monoclinic ZrO2 (P21/c, No. 14), vacancy-Mg pair (Vac_O–Mg_Zr), charge +1, spin 1/2, on the O site with 3 Zr at a mean 2.09 Å, about C1 symmetry, nucleus: Zr with 7 O at 2.03 to 2.27 Å, 2.21 Å from the atom with the most spin; HSE06 (remark: this charge is never the stable one; the isotropic part is numerically unsure by about 3 MHz; the isotropic part lacks core polarization); smallest-magnitude principal value of the ⁹¹Zr hyperfine tensor 8.59 MHz; ⁹¹Zr principal hyperfine coupling constant of intermediate magnitude 9.02 MHz; largest-magnitude principal value of the ⁹¹Zr hyperfine tensor 10.1 MHz